Calculated properties

Calculations on the SrMo4Re2Se8 (011) surface [P-1] with r2SCAN meta-GGA yield a surface energy of 0.46 J/m².